Simulation summary

At the DD-r²SCANH with spin-orbit coupling level, HgP6ON10 [C2/m] shows a computed bandgap energy of 4.7 eV. At the HSE06 level, InRe₃N₆ [P6₃22] shows a computed bandgap energy of 1.1 eV. At the r2SCAN level, Y₁₁ThTa₃TcO₂₈ [P2] shows a computed bandgap energy of 2.3 eV. According to r²SCAN+rVV10, Cs₄AuI₃ [Im3̄m] has a computed bandgap energy of 3.3 eV.